{"compound": "V2MoO8", "space_group": "Cmm2", "method": "PBEsol0", "calculated lowest direct bandgap [eV]": 3.244, "median of the energy distribution of optical transitions [eV]": 6.824}
{"compound": "Na2CeN2", "space_group": "P-3m1", "method": "HSE06", "calculated lowest direct bandgap [eV]": 2.891}